Computed values

When a silicon-on-sulfur substitution (SiS) (site 2 of 3) in silver orthothiophosphate [Pmn21] (1/16 substitution) is calculated with HSE06 hybrid DFT, the ΔE_sub is 2.62 eV.